Calculated properties

formula & symmetry & case & method & remark & result \\
\hline
wolfram (W) & #229 & step along the [0-11] direction, of the type produced by an offcut toward (100), on the (211)-oriented surface, unreconstructed, one layer high, from the vicinal (833) surface with terraces 10.0 Å wide & r2SCAN+rVV10 on rescaled PBEsol geometries & this method missed its lab check; depends on the convention for the terraces' area, here their perpendicular projection & step formation energy per period 717 meV; step formation energy per length 160.0 meV/Å \\
cobalt metal (Co) & #194 & step running along the [0001] direction on the (10-10) facet, unreconstructed, terrace ending in a close pair of planes, one layer high, from the vicinal (6-1-50) surface with terraces 13.5 Å wide, lowest-energy edge termination in PBEsol, whose least coordinated atom is Co with 7 neighbours & r2SCAN+rVV10 on rescaled PBEsol geometries & this method missed its lab check & step formation energy per period 496 meV; step formation energy per length 123.8 meV/Å \\
cobalt disilicide (CoSi2) & - & open ledge with line direction [11-2] on the (111)-oriented surface, fluorite structure, unreconstructed, terrace ending in a whole Si-Co-Si layer, one layer high, from the vicinal (597) surface with terraces 13.2 Å wide, lowest-energy edge termination in PBEsol at midway chemical potentials, whose least coordinated atom is Si with 5 neighbours, with 1 more Si atom per period than the crystal and its terraces would have & RPBE on rescaled PBEsol geometries & the same calculation in r2SCAN+rVV10 missed its lab check & step formation energy per period (chemical potentials midway between the pure elements' limits) 1206 meV; step formation energy per length (chemical potentials midway between the pure elements' limits) 182.9 meV/Å; step formation energy per period (Co-rich, at pure Co's chemical potential) 1524 meV; step formation energy per period (Si-rich, at pure Si's chemical potential) 888 meV \\